Within LDA, tetragonal Heusler Rh₂FeSn is found to have a Rh spin moment of 0.34 μ_B and a Fe spin moment of 2.92 μ_B.
Rh₂Si (space group Pnma, orthorhombic) was studied in revTPSS, where its Rh spin moment equals 0.00 μ_B.